According to r²SCAN, Ba3InRhO6 in R-3c has a principal EFG component V_zz at the Ba site of 11.7 ×10²¹ V/m², an electric field gradient asymmetry η at the barium nucleus of 0.26, an abs(C_Q) for Ba of 67.0 MHz, a highest-frequency Ba NQR line of 33.9 MHz, a principal EFG component V_zz at the In site of -9.36 ×10²¹ V/m² and an electric field gradient asymmetry η at the indium nucleus of 0.00.
At the r²SCAN+rVV10 level, Ca4Y3ScTe8 in R-3m shows a N(E_F) of 0.44 per eV per atom.
At the HSE level, Ag₂SnTe₃ in Cmc2₁, No. 36 shows a calculated band gap of 0.61 eV. In experiments on Ag2SnTe3 (phase not stated), the band gap is 0.08 eV (thermal gap, transport).
At the r²SCAN+rVV10 level, K₂UAsS₅ in Cmc2₁, No. 36 shows a convex hull distance ΔE_hull of 85 meV per atom, an E_coh of 4.08 eV atom⁻¹, a crystal density of 3.73 g/cm³ and an energy of formation including the spin-orbit interaction of -1.170 eV atom⁻¹.
At the r²SCAN level, the 193Ir Mössbauer effect in Sc₃Ir₂Pt in P4/mmm, No. 123 shows an isomer shift at Ir nuclei with respect to a metallic Ir absorber of 1.23 mm/s.
According to r²SCAN, MnNi₄Pt in Cmmm, No. 65 has a N(E_F) of 0.67 per eV per atom.
According to HSE, NaBi₂OsO₆ in R3, No. 146 has a calculated band gap of 2.09 eV.
At the r²SCAN+rVV10 level, LaY2Te3 in Immm shows an ε_2 at 0.5 eV excluding the intraband (Drude) term of 52, an ε_2 at 0.75 eV excluding the intraband (Drude) term of 12, an ε_2 at 1 eV excluding the intraband (Drude) term of 5.7, an ε_2 at 1.25 eV excluding the intraband (Drude) term of 3.6, an ε_2 at 1.5 eV excluding the intraband (Drude) term of 3.5 and an ε_2 at 2 eV excluding the intraband (Drude) term of 3.2.